Crystal  Symmetry  Theory  Remark  Mixing energy relative to AlN and InN in the P63mc structure [meV atom⁻¹]
AlInN2  P3m1  RPBE  doubtful: it includes the strain energy of another functional's geometry  135.9